First-principles data

CsGeSbI6 (P312) by DFT (r2SCAN) (remark: doubtful) => hole effective mass (harmonic mean over directions) 7.438 m_e